Relaxed structures from a DFT study of an ordered monolayer of the thiol C18H38S (R-SH → RS* + H*, R = octadecyl, H* on a surface anion) on bare tetragonal SrTiO3(001), TiO2-ended

They can include metastable forms, forms that only their symmetry keeps from distorting, and reference structures, such as a clean host or a free molecule. Many lattices were held, and may come from another functional. Learned potentials proposed many of the starting structures, and made any amorphous part.

A slab (54 C, 114 H, 32 O, 3 S, 8 Sr and 12 Ti atoms), relaxed in rev-vdW-DF2 with the first 20 atoms held:
223
Lattice="5.5023 0 0 0 11.0046 0 0 0 54" pbc="T T F"
O 1.368 1.44 1.019
O 4.113 1.425 1.011
O 1.376 4.192 1.007
O 4.133 4.176 1
O 1.368 6.943 1.019
O 4.113 6.927 1.011
O 1.376 9.694 1.007
O 4.133 9.678 1
Ti 2.747 2.672 1.094
Ti 5.495 5.42 1.092
Ti 2.747 8.175 1.094
Ti 5.495 10.922 1.092
Sr 5.501 2.709 2.84
Sr 2.739 5.46 2.839
Sr 5.501 8.211 2.84
Sr 2.739 10.963 2.839
O 5.492 0.015 2.94
O 2.755 2.787 2.94
O 5.492 5.518 2.94
O 2.755 8.289 2.94
O 1.493 1.276 4.905
O 4.226 1.521 4.933
Ti 2.735 2.732 4.862
O 1.252 4.002 4.86
O 3.982 4.253 4.945
O 1.507 6.77 4.916
O 4.255 7.009 4.943
Ti 2.734 8.219 4.923
O 1.249 9.519 4.924
O 4.001 9.774 4.918
Ti 5.482 5.472 4.986
Ti 5.486 10.962 4.975
Sr 0.012 2.724 6.789
O 0.015 0.051 6.906
O 2.647 2.795 6.917
O 0.077 5.411 6.876
Sr 2.704 5.525 6.883
O 2.784 8.306 6.869
Sr 5.439 8.255 6.91
Sr 2.737 10.968 6.853
Ti 2.922 2.744 8.722
O 4.003 6.787 8.738
O 1.249 7 8.712
O 1.482 9.779 8.744
O 3.925 1.245 8.807
O 4.353 3.943 8.761
Ti 2.585 8.27 8.809
O 4.215 9.527 8.931
O 1.125 1.785 9.003
Ti 5.345 5.611 8.986
Ti 5.404 10.864 8.985
O 1.725 4.396 9.242
H 0.537 2.353 9.549
H 2.295 5.031 9.732
H 2.602 0.492 11.35
S 4.951 5.65 11.321
S 2.238 7.881 11.352
H 1.345 8.944 11.445
S 0.216 11 11.378
H 1.634 1.945 11.684
H 5.106 3.273 11.657
H 1.216 4.043 11.657
H 4.534 8.347 11.694
C 1.736 0.872 11.917
C 0.184 4.138 12.034
H 3.54 9.742 12.145
C 3.63 8.653 12.24
C 1.902 0.677 13.427
H 3.995 1.238 13.564
C 0.187 4.148 13.559
H 2.056 10.609 13.643
H 2.185 4.963 13.706
H 3.823 7.121 13.746
C 3.713 8.22 13.695
H 0.949 0.941 13.924
H 2.868 2.571 13.867
H 0.423 3.122 13.9
H 4.671 4.367 13.933
H 0.325 8.622 13.869
H 0.911 6.16 13.953
C 3.037 1.492 14.057
C 1.195 5.116 14.183
H 2.771 8.469 14.219
H 4.799 10.003 14.247
C 4.89 8.909 14.384
C 3.136 1.244 15.567
H 3.313 0.166 15.747
C 1.316 4.912 15.694
H 5.202 1.844 15.809
H 1.541 3.845 15.895
H 3.36 5.601 15.875
C 5.004 8.595 15.871
H 2.154 1.464 16.035
H 5.189 7.513 16.015
H 4.038 3.139 16.108
H 1.572 9.197 16.055
H 0.334 5.102 16.171
H 2.153 6.846 16.213
C 4.22 2.059 16.275
C 2.382 5.774 16.369
H 4.037 8.806 16.369
H 0.411 10.486 16.384
C 0.602 9.406 16.549
C 4.309 1.786 17.779
H 4.496 0.707 17.947
C 2.512 5.487 17.866
H 0.869 2.404 18
H 2.726 4.409 18.013
C 0.727 9.136 18.043
H 4.568 6.131 18.074
H 3.327 1.995 18.249
H 0.934 8.061 18.21
H 2.783 9.781 18.22
H 5.199 3.685 18.321
H 1.536 5.666 18.359
H 3.381 7.392 18.421
H 1.6 0.045 18.549
C 5.393 2.606 18.481
H 5.255 9.333 18.535
C 3.591 6.314 18.565
C 1.81 9.975 18.714
C 0.001 2.328 19.981
H 0.202 1.251 20.144
C 3.712 6.016 20.059
H 2.061 2.962 20.187
H 3.921 4.938 20.204
C 1.938 9.702 20.209
H 0.267 6.656 20.268
H 2.143 8.625 20.371
H 3.997 10.337 20.394
H 4.526 2.527 20.465
H 0.882 4.234 20.517
H 2.736 6.2 20.55
H 4.585 7.92 20.611
H 2.818 0.605 20.727
C 1.085 3.156 20.675
H 0.965 9.897 20.703
C 4.793 6.842 20.758
C 3.023 10.532 20.887
C 1.206 2.876 22.174
H 1.408 1.799 22.333
C 4.916 6.549 22.253
H 3.266 3.51 22.374
H 5.125 5.472 22.402
C 3.147 10.251 22.381
H 1.472 7.191 22.456
H 3.349 9.173 22.537
H 5.207 10.881 22.576
H 0.23 3.071 22.663
H 2.087 4.781 22.709
H 3.94 6.735 22.745
H 0.287 8.456 22.795
H 4.03 1.15 22.91
C 2.291 3.704 22.864
C 0.495 7.378 22.947
H 2.173 10.446 22.873
C 4.232 0.072 23.066
C 2.415 3.422 24.363
C 0.618 7.091 24.443
H 2.621 2.345 24.52
H 4.474 4.061 24.562
H 0.828 6.014 24.596
H 2.674 7.738 24.645
C 4.351 10.79 24.561
H 4.553 9.712 24.715
H 0.908 0.417 24.762
H 1.439 3.614 24.853
H 3.292 5.329 24.898
H 5.144 7.278 24.933
H 1.487 9 24.983
H 5.232 1.689 25.095
C 3.498 4.252 25.052
C 1.698 7.923 25.135
H 3.375 10.984 25.05
C 5.434 0.611 25.251
C 3.622 3.969 26.55
C 1.821 7.636 26.632
C 0.051 0.325 26.747
H 3.828 2.892 26.706
H 0.178 4.602 26.748
H 2.033 6.56 26.784
H 3.877 8.282 26.833
H 2.108 0.958 26.936
H 0.254 10.252 26.9
H 2.646 4.16 27.04
H 4.503 5.875 27.078
H 0.845 7.821 27.121
H 4.578 0.519 27.236
C 4.706 4.798 27.239
H 2.691 9.547 27.16
H 0.931 2.229 27.27
C 2.9 8.471 27.322
C 1.136 1.153 27.431
C 4.833 4.524 28.738
C 3.028 8.201 28.821
C 1.273 0.883 28.929
H 5.03 3.447 28.902
H 1.394 5.143 28.911
H 3.232 7.125 28.987
H 5.085 8.839 28.987
H 3.336 1.508 29.068
H 1.473 10.811 29.095
H 3.864 4.731 29.235
H 0.23 6.424 29.245
H 2.057 8.401 29.318
H 3.91 10.108 29.324
H 0.309 1.091 29.434
H 2.172 2.787 29.406
C 0.428 5.349 29.411
C 4.12 9.036 29.491
C 2.377 1.715 29.581
C 0.556 5.07 30.907
C 4.258 8.761 30.987
C 2.531 1.455 31.078
H 0.798 4.011 31.094
H 4.513 7.706 31.175
H 2.787 0.401 31.273
H 5.113 5.29 31.433
H 1.347 5.683 31.37
H 5.044 9.384 31.443
H 3.325 2.08 31.519
H 3.314 8.972 31.517
H 1.594 1.673 31.617

A slab (54 C, 114 H, 32 O, 3 S, 8 Sr and 12 Ti atoms), relaxed in rev-vdW-DF2 with the first 20 atoms held:
223
Lattice="5.5023 0 0 0 11.0046 0 0 0 54" pbc="T T F"
O 1.368 1.44 1.019
O 4.113 1.425 1.011
O 1.376 4.192 1.007
O 4.133 4.176 1
O 1.368 6.943 1.019
O 4.113 6.927 1.011
O 1.376 9.694 1.007
O 4.133 9.678 1
Ti 2.747 2.672 1.094
Ti 5.495 5.42 1.092
Ti 2.747 8.175 1.094
Ti 5.495 10.922 1.092
Sr 5.501 2.709 2.84
Sr 2.739 5.46 2.839
Sr 5.501 8.211 2.84
Sr 2.739 10.963 2.839
O 5.492 0.015 2.94
O 2.755 2.787 2.94
O 5.492 5.518 2.94
O 2.755 8.289 2.94
O 1.491 1.27 4.914
O 4.232 1.524 4.91
Ti 2.74 2.733 4.863
O 1.259 3.997 4.866
O 1.509 6.759 4.905
O 4.266 7.007 4.943
O 1.233 9.531 4.942
O 3.999 9.787 4.913
Ti 5.482 10.957 4.923
O 3.987 4.248 4.962
Ti 5.489 5.485 4.985
Ti 2.738 8.211 4.976
Sr 0.013 2.745 6.757
O 5.469 0.094 6.923
O 2.668 2.752 6.928
O 0.09 5.418 6.879
Sr 2.708 5.541 6.897
Sr 5.448 8.229 6.932
O 2.772 8.297 6.853
Sr 2.735 10.945 6.858
Ti 2.922 2.745 8.735
O 4.006 6.784 8.747
O 1.246 7.011 8.737
O 1.462 9.803 8.735
O 4.368 3.929 8.755
Ti 5.418 10.869 8.845
O 3.904 1.244 8.926
O 4.217 9.538 8.9
O 1.096 1.798 9.022
Ti 5.349 5.607 8.994
Ti 2.586 8.242 8.973
O 1.746 4.405 9.233
H 0.476 2.41 9.478
H 2.294 5.047 9.742
H 2.698 0.506 11.337
S 4.995 5.6 11.329
S 2.271 7.927 11.315
S 0.34 10.952 11.436
H 0.937 9.679 11.466
H 5.162 3.223 11.637
H 1.274 3.992 11.601
H 4.63 8.28 11.619
H 1.671 1.904 11.744
C 1.852 0.84 11.959
C 0.251 4.085 12.006
H 3.686 9.708 12.11
C 3.732 8.611 12.165
C 2.063 0.613 13.457
C 0.294 4.084 13.531
H 4.149 1.206 13.576
H 2.296 4.898 13.646
C 3.82 8.165 13.62
H 2.25 10.545 13.643
H 3.925 7.065 13.657
H 0.433 8.563 13.793
H 3.002 2.521 13.892
H 0.541 3.057 13.863
H 4.787 4.299 13.931
H 1.029 6.095 13.906
H 1.118 0.844 13.983
C 3.189 1.445 14.074
C 1.313 5.052 14.137
H 2.877 8.41 14.147
H 4.905 9.94 14.196
C 4.999 8.844 14.316
C 3.3 1.186 15.581
C 1.452 4.849 15.646
H 3.485 0.107 15.751
H 5.365 1.795 15.813
H 1.676 3.782 15.847
H 3.499 5.535 15.813
C 5.126 8.519 15.801
H 5.32 7.438 15.936
H 1.692 9.134 15.976
H 2.321 1.399 16.056
H 4.197 3.082 16.124
H 0.475 5.041 16.134
H 2.296 6.78 16.165
C 4.384 2.002 16.284
C 2.525 5.707 16.315
H 4.16 8.719 16.308
H 0.525 10.413 16.322
C 0.724 9.333 16.478
C 4.479 1.719 17.784
C 2.664 5.412 17.81
H 4.671 0.64 17.944
H 1.038 2.343 18.001
H 2.878 4.334 17.95
H 4.72 6.056 18.019
C 0.863 9.056 17.971
H 1.074 7.98 18.129
H 2.922 9.701 18.14
H 3.499 1.922 18.259
H 5.364 3.618 18.334
H 1.69 5.588 18.309
H 3.535 7.314 18.376
C 0.06 2.538 18.486
C 3.744 6.235 18.512
H 5.396 9.247 18.472
H 1.74 10.968 18.483
C 1.951 9.892 18.641
C 0.176 2.249 19.983
C 3.868 5.927 20.005
H 0.375 1.17 20.135
H 4.076 4.847 20.142
C 2.087 9.611 20.135
H 2.237 2.876 20.183
H 0.424 6.563 20.213
H 2.297 8.534 20.288
H 4.145 10.253 20.317
H 4.703 2.444 20.472
H 1.063 4.148 20.525
H 2.893 6.108 20.499
H 4.744 7.826 20.566
H 1.115 9.799 20.633
H 2.964 0.513 20.665
C 1.263 3.069 20.676
C 4.951 6.746 20.706
C 3.173 10.44 20.815
C 1.387 2.779 22.172
C 5.078 6.446 22.2
H 1.59 1.701 22.323
H 5.287 5.367 22.343
C 3.303 10.148 22.307
H 3.448 3.412 22.366
H 1.633 7.087 22.399
H 3.507 9.069 22.454
H 5.364 10.777 22.501
H 0.413 2.972 22.664
H 2.27 4.68 22.715
H 4.103 6.629 22.695
H 0.449 8.35 22.748
H 4.188 1.043 22.848
H 2.331 10.338 22.804
C 2.475 3.602 22.862
C 0.659 7.272 22.894
C 4.391 10.969 22.996
C 2.604 3.308 24.357
C 0.788 6.978 24.388
H 2.808 2.23 24.505
H 4.664 3.942 24.549
H 0.997 5.9 24.535
C 4.515 10.673 24.489
H 2.846 7.619 24.583
H 4.719 9.594 24.635
H 1.071 0.303 24.688
H 1.631 3.498 24.853
H 3.486 5.21 24.897
H 5.316 7.163 24.884
H 1.664 8.883 24.931
H 5.393 1.569 25.034
C 3.691 4.132 25.046
H 3.54 10.861 24.982
C 1.872 7.805 25.079
C 0.097 0.491 25.182
C 3.822 3.841 26.541
C 2.003 7.513 26.574
C 0.222 0.196 26.675
H 4.029 2.763 26.69
H 0.379 4.475 26.729
H 2.213 6.436 26.722
H 4.06 8.155 26.765
H 0.429 10.123 26.823
H 2.279 0.834 26.862
H 2.849 4.03 27.037
H 4.704 5.745 27.067
H 1.029 7.698 27.069
H 2.877 9.42 27.108
H 4.75 0.384 27.169
H 1.099 2.101 27.205
C 4.909 4.668 27.225
C 3.087 8.343 27.262
C 1.307 1.024 27.361
C 5.045 4.394 28.723
C 3.225 8.064 28.759
C 1.449 0.748 28.858
H 5.246 3.317 28.886
H 1.605 5.017 28.886
H 3.431 6.987 28.918
H 5.284 8.702 28.914
H 3.509 1.383 28.994
H 1.655 10.676 29.019
H 4.078 4.598 29.225
H 0.439 6.296 29.221
H 2.34 2.654 29.343
H 2.258 8.262 29.264
H 4.11 9.969 29.265
H 0.485 0.949 29.366
C 0.641 5.222 29.389
C 4.321 8.896 29.425
C 2.551 1.582 29.511
C 0.775 4.948 30.886
C 4.47 8.614 30.919
C 2.711 1.314 31.006
H 1.02 3.89 31.076
H 4.729 7.558 31.1
H 2.972 0.26 31.194
H 1.567 5.564 31.342
H 3.502 1.94 31.448
H 5.335 5.168 31.415
H 5.258 9.236 31.373
H 1.774 1.524 31.548
H 3.528 8.819 31.456

A slab (54 C, 114 H, 32 O, 3 S, 8 Sr and 12 Ti atoms), relaxed in rev-vdW-DF2 with the first 20 atoms held:
223
Lattice="5.5023 0 0 0 11.0046 0 0 0 54" pbc="T T F"
O 1.368 1.44 1.019
O 4.113 1.425 1.011
O 1.376 4.192 1.007
O 4.133 4.176 1
O 1.368 6.943 1.019
O 4.113 6.927 1.011
O 1.376 9.694 1.007
O 4.133 9.678 1
Ti 2.747 2.672 1.094
Ti 5.495 5.42 1.092
Ti 2.747 8.175 1.094
Ti 5.495 10.922 1.092
Sr 5.501 2.709 2.84
Sr 2.739 5.46 2.839
Sr 5.501 8.211 2.84
Sr 2.739 10.963 2.839
O 5.492 0.015 2.94
O 2.755 2.787 2.94
O 5.492 5.518 2.94
O 2.755 8.289 2.94
O 4.014 6.78 4.834
O 4.006 1.27 4.881
O 1.241 1.502 4.861
O 1.456 4.259 4.938
Ti 5.491 5.478 4.877
O 1.266 7.016 4.861
Ti 2.746 8.214 4.914
Ti 2.726 2.681 4.967
O 4.228 4.062 5
O 4.227 9.521 4.953
O 1.501 9.738 5
Ti 5.491 10.983 4.974
Sr 2.734 5.443 6.782
Sr 5.497 8.341 6.841
O 0.004 0.059 6.88
O 2.729 2.658 6.858
Sr 5.459 2.657 6.89
O 0.033 5.778 6.884
Sr 2.726 0.033 6.956
O 2.828 8.045 6.951
O 1.283 4.03 8.567
O 4.073 4.295 8.611
Ti 0.014 5.354 8.665
O 1.331 9.432 8.744
Ti 2.769 8.385 8.829
O 4.073 9.702 8.759
O 1.431 1.286 8.922
O 4.177 1.505 8.865
Ti 2.691 2.711 8.943
Ti 5.437 0.097 9.009
O 1.842 6.541 9.125
O 4.624 7.086 9.233
H 2.419 5.921 9.632
H 5.217 7.708 9.709
H 0.231 3.435 11.003
S 2.667 3.598 11.191
H 0.789 5.133 11.184
S 5.363 10.616 11.319
H 2.17 0.34 11.485
C 0.924 4.091 11.554
S 2.559 8.311 11.559
H 2.886 9.619 11.72
H 1.051 1.627 11.861
C 1.242 0.564 12.041
H 4.916 7.88 12.006
C 3.979 7.683 12.549
H 3.824 6.594 12.628
C 0.6 4.066 13.053
H 5.069 4.447 13.18
H 0.58 3.019 13.404
C 1.41 0.303 13.532
H 3.547 0.656 13.616
H 2.609 4.583 13.609
H 1.485 5.948 13.661
H 4.025 9.475 13.722
H 1.496 10.221 13.721
H 2.582 2.102 13.848
C 1.581 4.87 13.902
C 3.983 8.386 13.906
H 0.494 0.634 14.058
C 2.628 1.029 14.109
H 0.6 8.127 14.256
H 3.027 8.188 14.426
C 5.155 8.011 14.817
H 5.086 6.947 15.11
C 1.446 4.662 15.409
C 2.736 0.875 15.624
H 1.478 3.578 15.636
H 5.25 9.956 15.748
H 4.857 1.281 15.796
H 0.46 5.018 15.767
H 3.539 5.021 15.77
H 3.834 2.711 15.946
H 2.525 6.459 15.922
H 2.821 10.807 15.886
H 1.794 1.226 16.09
C 5.188 8.898 16.067
C 3.906 1.643 16.233
C 2.565 5.379 16.162
H 1.796 8.663 16.484
H 4.226 8.799 16.608
C 0.835 8.604 17.032
H 0.754 7.564 17.402
C 2.55 5.206 17.678
C 3.972 1.526 17.754
H 0.967 10.604 17.843
H 2.615 4.131 17.934
H 4.655 5.617 17.935
H 4.055 0.459 18.038
H 0.583 1.946 17.959
H 5.053 3.374 18.077
H 1.58 5.555 18.085
H 3.617 7.04 18.066
H 3.016 1.88 18.187
C 0.878 9.567 18.221
C 3.689 5.972 18.347
C 5.125 2.31 18.376
H 2.983 9.324 18.661
H 5.415 9.52 18.762
C 2.017 9.292 19.204
H 1.922 8.262 19.6
C 5.165 2.21 19.899
C 3.72 5.856 19.868
H 2.165 0.305 19.972
H 1.77 2.639 20.129
H 0.32 6.316 20.083
H 5.245 1.146 20.196
H 0.732 4.064 20.224
H 3.81 4.793 20.161
H 4.76 7.723 20.198
H 4.2 2.567 20.311
H 2.752 6.201 20.283
C 2.066 10.281 20.37
C 0.804 3.003 20.532
C 4.855 6.662 20.499
H 4.168 10.037 20.819
H 1.099 10.253 20.911
C 3.201 10.011 21.359
H 3.101 8.985 21.761
C 4.9 6.569 22.022
H 3.348 1.029 22.116
C 0.829 2.915 22.057
H 1.5 7.034 22.226
H 2.937 3.341 22.293
H 4.993 5.509 22.325
H 0.435 8.44 22.339
H 0.904 1.853 22.362
H 1.902 4.768 22.378
H 3.933 6.915 22.439
C 3.248 0.002 22.518
H 5.365 3.278 22.459
C 0.533 7.38 22.643
C 1.97 3.708 22.691
H 5.349 10.764 22.968
H 2.281 10.982 23.059
C 4.382 10.74 23.508
H 4.283 9.714 23.913
C 1.992 3.628 24.216
C 0.582 7.291 24.168
H 4.526 1.758 24.266
H 2.685 7.756 24.361
H 2.065 2.568 24.527
H 4.099 4.057 24.452
H 3.061 5.483 24.542
H 0.673 6.231 24.473
H 1.62 9.161 24.483
H 1.024 3.994 24.614
H 5.119 7.64 24.585
C 4.429 0.731 24.667
C 1.72 8.101 24.785
C 3.132 4.422 24.852
H 1.03 0.495 25.112
H 3.464 0.704 25.21
C 0.063 0.463 25.653
H 5.472 10.437 26.047
C 1.781 8.011 26.309
H 0.215 2.477 26.434
C 3.153 4.335 26.377
H 3.882 8.482 26.466
H 5.262 4.752 26.62
H 1.877 6.951 26.614
H 2.817 9.884 26.604
H 3.224 3.272 26.68
H 4.232 6.183 26.715
H 0.819 8.358 26.735
C 0.108 1.446 26.822
H 2.186 4.7 26.777
C 2.926 8.825 26.909
C 4.296 5.12 27.019
H 2.206 1.215 27.282
H 4.639 1.42 27.355
C 1.234 1.154 27.811
H 1.147 0.109 28.164
C 3.027 8.747 28.432
C 4.312 5.023 28.543
H 5.13 9.227 28.497
H 1.354 3.138 28.67
H 3.135 7.69 28.744
H 4.064 10.622 28.669
H 4.368 3.958 28.841
H 0.92 5.405 28.806
H 3.349 5.398 28.945
H 5.417 6.851 28.891
H 2.082 9.101 28.889
C 1.261 2.091 29.018
C 4.195 9.569 28.979
C 5.461 5.789 29.197
H 3.358 1.822 29.451
H 0.292 2.029 29.553
C 2.395 1.778 29.993
H 2.291 0.734 30.342
C 4.35 9.496 30.496
C 5.448 5.683 30.721
H 4.564 8.467 30.825
H 2.57 3.766 30.875
H 5.172 10.139 30.85
H 0.024 4.633 31.044
H 3.428 9.822 31.007
H 4.507 6.085 31.136
C 2.444 2.719 31.195
H 0.779 6.239 31.179
H 1.512 2.66 31.783
H 3.28 2.471 31.869

A slab (18 C, 38 H, 16 O, 1 S, 4 Sr and 6 Ti atoms), relaxed in rev-vdW-DF2 with the first 10 atoms held:
83
Lattice="5.5023 0 0 0 5.5023 0 0 0 54" pbc="T T F"
O 1.368 1.44 1.019
O 4.113 1.425 1.011
O 1.376 4.192 1.007
O 4.133 4.176 1
Ti 2.747 2.672 1.094
Ti 5.495 5.42 1.092
Sr 5.501 2.709 2.84
Sr 2.739 5.46 2.839
O 5.492 0.015 2.94
O 2.755 2.787 2.94
O 4.045 1.318 4.829
O 1.304 1.475 4.903
Ti 2.751 2.692 4.876
O 4.188 4.062 4.937
O 1.449 4.2 5.02
Ti 5.481 5.466 4.996
O 5.42 0.147 6.876
O 2.897 2.619 6.904
Sr 5.484 2.717 6.854
Sr 2.726 5.47 6.873
O 1.319 4.042 8.616
Ti 2.659 2.733 8.727
O 1.561 1.305 8.827
O 4.032 4.317 8.799
Ti 0.006 5.348 9.009
O 4.373 1.672 9.189
H 4.953 2.232 9.753
H 2.541 5.487 10.666
H 2.005 2.898 10.954
S 0.245 5.142 11.345
H 3.623 3.544 11.437
C 2.064 4.997 11.528
C 2.543 3.555 11.679
H 2.338 0.058 12.432
H 3.899 1.476 12.667
H 1.453 2.29 13.094
C 2.352 2.934 13.078
C 3.587 2.133 13.5
H 4.434 2.832 13.647
H 2.161 3.74 13.813
H 4.798 5.26 14.147
H 2.487 0.655 14.638
C 3.394 1.283 14.755
C 4.595 0.379 15.041
H 5.499 1.005 15.181
H 3.194 1.936 15.627
H 0.257 3.411 15.615
H 3.492 4.368 16.125
C 4.409 4.977 16.258
C 0.095 4.047 16.508
H 1.016 4.653 16.62
H 1.247 1.571 17.103
H 4.233 0.095 17.158
H 4.497 2.561 17.633
C 5.424 3.159 17.741
C 1.1 2.218 17.989
H 2.03 2.814 18.087
H 5.271 3.799 18.632
H 2.234 5.24 18.597
H 5.496 0.755 19.136
C 0.927 1.344 19.231
C 2.098 0.393 19.479
H 3.034 0.981 19.567
H 0.787 1.992 20.118
H 3.233 3.425 20.108
H 0.988 4.446 20.64
C 1.924 5.034 20.73
C 3.092 4.083 20.988
H 4.028 4.671 21.079
H 1.785 0.19 21.609
H 4.228 1.618 21.621
H 1.978 2.634 22.144
C 2.912 3.222 22.239
C 4.083 2.274 22.501
H 5.016 2.864 22.598
H 2.768 3.879 23.12
H 5.259 5.31 23.155
H 2.977 0.814 23.646
C 3.902 1.411 23.75
C 5.087 0.482 24.011
H 0.511 1.06 24.169
H 3.743 2.069 24.625
H 4.927 5.358 24.904

A slab (18 C, 38 H, 16 O, 1 S, 4 Sr and 6 Ti atoms), relaxed in rev-vdW-DF2 with the first 10 atoms held:
83
Lattice="5.5023 0 0 0 5.5023 0 0 0 54" pbc="T T F"
O 1.368 1.44 1.019
O 4.113 1.425 1.011
O 1.376 4.192 1.007
O 4.133 4.176 1
Ti 2.747 2.672 1.094
Ti 5.495 5.42 1.092
Sr 5.501 2.709 2.84
Sr 2.739 5.46 2.839
O 5.492 0.015 2.94
O 2.755 2.787 2.94
O 4.218 1.471 4.825
O 1.437 1.321 4.919
O 4.057 4.226 4.911
Ti 5.457 5.473 4.878
Ti 2.746 2.69 4.997
O 1.301 4.095 5.038
O 5.349 0.161 6.904
O 2.896 2.661 6.88
Sr 5.47 2.719 6.858
Sr 2.702 5.451 6.87
O 1.296 4.069 8.613
Ti 5.475 5.41 8.723
O 1.508 1.297 8.763
O 4.073 4.282 8.799
Ti 2.59 2.759 9.017
O 4.364 1.587 9.288
H 4.981 2.189 9.76
H 1.586 5.366 10.82
H 0.212 4.241 11.208
S 2.358 3.13 11.342
C 1.228 4.576 11.506
H 0.124 1.403 12.23
H 4.571 0.161 12.941
C 1.172 5.141 12.921
C 0.047 0.669 13.057
H 2.143 0.112 13.155
H 4.427 3.11 13.69
H 1.028 4.325 13.65
C 0.095 1.424 14.385
H 3.487 1.883 14.534
H 1.064 1.959 14.451
C 4.455 2.423 14.559
H 0.088 0.702 15.224
H 3.378 4.914 15.164
C 4.554 3.231 15.851
H 0.018 3.776 15.867
H 2.446 3.688 16.031
C 3.412 4.231 16.035
H 2.323 1.218 16.647
H 4.584 2.542 16.718
H 4.489 0.101 17.315
C 3.528 5.051 17.32
C 2.382 0.54 17.521
H 1.42 5.491 17.54
H 1.287 3.024 18.136
H 3.579 4.367 18.189
C 2.516 1.368 18.798
H 3.474 1.925 18.773
C 1.368 2.354 19.014
H 0.411 1.796 19.058
H 0.241 4.817 19.639
H 2.586 0.689 19.67
H 2.469 3.767 20.229
C 1.521 3.194 20.283
C 0.36 4.157 20.521
H 4.92 3.579 20.595
H 4.67 1.071 21.127
H 1.624 2.521 21.155
H 1.445 0.123 21.685
C 0.522 5.019 21.775
C 4.831 0.44 22.023
H 3.915 5.328 22.129
H 3.611 2.863 22.561
H 0.675 4.364 22.656
H 0.383 1.963 23.146
C 4.976 1.339 23.251
C 3.763 2.246 23.467
H 2.857 1.619 23.564
H 5.135 0.716 24.152
H 4.785 3.795 24.614
C 3.891 3.155 24.689
H 3.015 3.816 24.795
H 3.982 2.565 25.615

A slab (18 C, 38 H, 16 O, 1 S, 4 Sr and 6 Ti atoms), relaxed in rev-vdW-DF2 with the first 10 atoms held:
83
Lattice="5.5023 0 0 0 5.5023 0 0 0 54" pbc="T T F"
O 1.368 1.44 1.019
O 4.113 1.425 1.011
O 1.376 4.192 1.007
O 4.133 4.176 1
Ti 2.747 2.672 1.094
Ti 5.495 5.42 1.092
Sr 5.501 2.709 2.84
Sr 2.739 5.46 2.839
O 5.492 0.015 2.94
O 2.755 2.787 2.94
O 4.139 1.395 4.825
Ti 0.001 0.01 4.878
O 1.371 1.36 4.895
O 4.094 4.164 4.936
Ti 2.782 2.73 4.997
O 1.334 4.129 5.036
Sr 2.767 0.014 6.85
O 5.341 0.154 6.903
O 2.83 2.597 6.879
Sr 0.027 2.779 6.866
O 1.427 4.201 8.61
Ti 0.083 0.018 8.723
O 1.205 1.425 8.805
O 4.199 3.981 8.757
Ti 2.732 2.902 9.015
O 3.901 1.125 9.282
H 3.298 0.508 9.753
H 0.129 3.893 10.812
H 1.245 5.275 11.199
S 2.369 3.137 11.34
C 0.915 4.257 11.499
H 4.077 5.346 12.225
H 5.317 0.911 12.922
C 0.349 4.313 12.913
C 4.816 5.433 13.047
H 5.384 3.34 13.151
H 1.165 4.465 13.642
H 2.368 1.037 13.692
C 4.07 5.389 14.381
H 3.596 1.995 14.513
H 3.543 4.417 14.458
C 3.065 1.023 14.553
H 0.57 2.079 15.172
H 4.799 5.407 15.214
C 2.271 0.93 15.855
H 1.737 5.461 15.889
C 1.263 2.064 16.035
H 1.796 3.035 16.012
H 2.97 0.917 16.714
H 4.272 3.136 16.654
H 5.418 0.992 17.346
C 0.457 1.959 17.33
C 4.959 3.098 17.522
H 0 4.065 17.521
H 2.472 4.18 18.146
H 1.151 1.929 18.193
H 3.597 2.013 18.805
C 4.146 2.976 18.81
C 3.154 4.119 19.017
H 3.704 5.082 19.037
H 0.678 5.216 19.645
H 4.834 2.926 19.676
H 1.773 3.024 20.271
C 2.331 3.981 20.298
C 1.35 5.131 20.521
H 1.913 0.582 20.563
H 4.421 0.786 21.125
H 3.014 3.908 21.165
H 5.423 4.049 21.735
C 0.51 4.986 21.79
C 5.069 0.665 22.015
H 0.163 1.597 22.083
H 2.62 1.841 22.55
H 1.179 4.872 22.666
H 3.588 5.118 23.198
C 4.191 0.543 23.261
C 3.258 1.74 23.447
H 3.865 2.665 23.495
H 4.831 0.431 24.157
H 1.76 0.728 24.669
C 2.38 1.64 24.693
H 1.7 2.504 24.779
H 2.992 1.601 25.609
